Simulation summary

We ran r2SCAN+rVV10 on Li-for-Zn substitution at the (10-10) 180° domain wall of wurtzite-structure ZnO (IDB* zigzag wall, q = -1, 101 Å² of wall per defect) and found that its minimum bond length at Li in the minimum-energy configuration at the domain wall is 1.94 Å, its Bader charge on Li at the lowest-energy domain-wall site is 0.89 e, its shortest Li bond length in the preferred domain is 1.96 Å and its net atomic charge of Li from Bader analysis, preferred domain is 0.89 e.